Simulation summary

| crystal | space group | case | method | calculated band gap [eV] |
|---|---|---|---|---|
| Ag2 Cl6 Re1 | R-3, #148 | nanosheet, 1L nanosheet | HSE06@PBE | 2.49 |